First-principles data

Q: What does HISS give for RuRh2In3 (P4/mmm, No. 123)?
A: The near-Fermi-level density of states (DOS, window half-width ≈ 0.4 eV) is 0.205 states/eV per atom.